According to SevenNet-0 (machine-learned potential), a neutral Ti antisite on the Cu site in Ti3Ru2Cu in P4/mmm, No. 123 (24-atom host supercell, chemical potentials taken from the elemental phases) has a defect formation energy of 0.22 eV.
At the r2SCAN+SOC level, HfTi2VSi8 in P1 shows a N(E) within ~0.4 eV of E_F of 0.362 states/eV per atom.
According to r2SCAN+D3(BJ), ordered Mg0.5Zn0.5S in Pnma, No. 62 has an average volume per atom of 19.6 A^3/atom.
According to OFR2, Ag2Sn in I4/mmm, No. 139 (remark: doubtful: it includes the strain energy of another functional's geometry) has a ΔE_f of 0.06 eV atom⁻¹.
According to vdW-DF-C09, Hf substituting for Ga (site 2 of 2) in γ-GaSe in R3m (1 in 14) (remark: doubtful: it includes the strain energy of another functional's geometry) has an energy of substitution of 1.02 eV.
At the GGA-PBEsol level, fergusonite-type EuNbO4 shows a N(E) within ~0.4 eV of E_F of 1.049 states/eV per atom, a spin polarisation in the vicinity of the Fermi level of 99.80 % and a maximum atom-resolved spin moment of 6.030 μ_B.
At the LDA level, a (110)-oriented TiW3 surface in Fm-3m, No. 225 (11.1 Å thick layer) (remark: doubtful: it includes the strain energy of another functional's geometry) shows a surface energy per unit area of 3.22 J/m^2.
At the mBEEF level, Ta substituting for Ga (site 2 of 2) in monoclinic Ga2S3 in Cc (1 in 12) shows a calculated largest eigenvalue gap in the neighborhood of the Fermi level of 1.355 eV and a calculated energy gap between occupied and unoccupied states of 0.747 eV. Measurements on undoped Ga2S3 (Cc) find a band gap of 3.2 eV.
According to GGA-PBEsol, the (110) surface of Zr4VCN4 in I4mm (6.8 Å film) has a WF of 2.70 eV.
At the HSE06 level, a (010)-oriented Ta3Mo surface in Immm, No. 71 (6.9 Å thick layer) shows a WF of 4.90 eV.
At the GGA-PBEsol level, a neutral vacancy on the Se sublattice in CsHSe in P-1, No. 2 (36-atom host supercell, chemical potentials taken from the elemental phases) shows a defect formation energy of 2.05 eV.
At the r2SCAN+rVV10 level, CrGaSe3 in P2_1/m, No. 11 shows a ΔE_f of -0.72 eV atom⁻¹.
At the HSE06 level, O substituting for N (site 2 of 2) in Ga7N2P3As2 in P1 (1 in 4) shows a calculated largest eigenvalue gap in the neighborhood of the Fermi level of 0.494 eV and a calculated energy gap between occupied and unoccupied states of 0.000 eV.
According to r²SCAN, PtCoRh4Al6 in Amm2, No. 38 has a N(E) within ~0.4 eV of E_F of 0.332 states/eV per atom.
According to HSE06, a (001)-oriented K2HgCl4 surface in C2/m, No. 12 (13.8 Å thick layer) has a calculated minimum direct energy gap of 4.250 eV.
At the optB86b-vdW level, a (100)-oriented YbMn2Ge2 surface in I4/mmm, No. 139 (7.8 Å thick layer) shows a WF of 4.21 eV.
According to HSE06, Ba2CaFeSe6 in C2/m, No. 12 has a maximum atom-resolved spin moment of 3.484 μ_B.
According to HSE06, a (10-11)-oriented Ta6NbCo6 surface in R-3m, No. 166 (4.2 Å thick layer) (remark: doubtful: it includes the strain energy of another functional's geometry) has a surface energy per unit area of 2.53 J/m^2.
According to GGA-PBEsol, a neutral vacancy on the Tl sublattice (site 2 of 2) in RbLaTl2I6 in R3, No. 146 (30-atom supercell) (remark: doubtful) has a net spin magnetization integrated over the cell of 0.397 μ_B and a maximum atom-resolved spin moment of 0.070 μ_B.
At the PET-OMat-S (machine-learned potential) level, Hf2Co2Au in P4/mbm, No. 127 shows a bulk modulus of 159 GPa.
At the r²SCAN level, the (11-20) surface of KRhF6 in R-3 (7.5 Å film) shows a mean distance to the closest neighbouring atom of 1.973 Å, a z_max − z_min of the slab's atomic positions of 6.588 Å and a shortest interatomic distance d_min of 1.846 Å.
According to rMS-RPBEl, a neutral Ga antisite on the Sc site in Sc2In3GaN6 in C2/m, No. 12 (36-atom host supercell, chemical potentials taken from the elemental phases) (remark: doubtful: it includes the strain energy of another functional's geometry) has a defect formation energy of 3.75 eV.
At the MACE-MPA-0 (machine-learned potential) level, a neutral vacancy on the Mg sublattice (13-fold site) in Mg3Ag2Ga4Al2 in P-3m1, No. 164 (44-atom host supercell, chemical potentials taken from the elemental phases) shows a defect formation energy of 0.84 eV.
According to r2SCAN+D3(BJ), an atomically thin sheet of VTaCSe2 in P3m1, No. 156 (2-layer slab) (remark: doubtful) has a WF of 4.88 eV.
At the MS-PBEl level, Cs2CdSnCl6 in Fm-3m shows a calculated largest eigenvalue gap in the neighborhood of the Fermi level of 2.013 eV and a calculated energy gap between occupied and unoccupied states of 2.013 eV.
At the GGA-PBEsol level, a (100)-oriented Ca3Ag2 surface in P4/mbm, No. 127 (12.0 Å thick layer) shows a surface energy per unit area of 0.72 J/m^2.
According to TASK, a (100)-oriented CaRh2Al2 surface in P4/nmm, No. 129 (4.3 Å thick layer) has a WF of 2.54 eV.
According to HSE06, a (110)-oriented RhPdZnAl surface in P4mm, No. 99 (6.4 Å thick layer) has a WF of 4.64 eV.
At the r²SCAN level, Si at the Al position (site 6 of 6) in GaAl6P2As5 in R3m, No. 160 (1/18 substitution) shows a calculated energy gap between occupied and unoccupied states of 0.000 eV.
At the rMS-RPBEl level, Bi substituting for Sb in CeSb in Fm-3m (1 in 16) (remark: doubtful: it includes the strain energy of another functional's geometry) shows an energy of substitution of 0.77 eV.
At the GGA-PBEsol level, P substituting for Te (site 1 of 6) in MgCd4HgTe6 in Cm (1 in 18) shows a calculated largest eigenvalue gap in the neighborhood of the Fermi level of 0.600 eV and a calculated energy gap between occupied and unoccupied states of 0.000 eV.
At the r²SCAN level, Al at the Mg position in MgZrCo4 in F-43m, No. 216 (1/4 substitution) (remark: doubtful) shows a net spin magnetization integrated over the cell of 21.65 μ_B.